{"formula": "MgB₃N₃Se (0001)", "sg": "No. 147", "xc": "DFT (r2SCAN)", "VBM depth below vacuum [eV]": 6.07}
{"formula": "CaTi4O9", "sg": "P4/n", "case": "(001) surface", "xc": "DFT (r2SCAN)", "VBM depth below vacuum [eV]": 6.47}
{"formula": "scandium zirconium fluoride (ScZrF₇)", "sg": "No. 63", "case": "(010) facet", "xc": "r2SCAN+rVV10", "VBM depth below vacuum [eV]": 9.90}
{"formula": "Ag2BiSnO6", "sg": "C2", "case": "(001) surface", "xc": "DFT (r2SCAN)", "VBM depth below vacuum [eV]": 6.95}
{"formula": "Ag2GeS3", "sg": "Cmc21", "case": "(100) surface", "xc": "DFT (r2SCAN)", "VBM depth below vacuum [eV]": 5.90}
{"formula": "BaSb₂Te₄ (100)", "sg": "No. 122", "xc": "DFT (r2SCAN)", "VBM depth below vacuum [eV]": 4.81}
{"formula": "strontium scandium oxide (Sr₃Sc₂O₆)", "sg": "No. 167", "case": "(112̄0) facet", "xc": "DFT (r2SCAN)", "VBM depth below vacuum [eV]": 3.67}
{"formula": "Al₂Si₂O₇ (110)", "sg": "No. 12", "xc": "DFT (r2SCAN)", "VBM depth below vacuum [eV]": 8.22}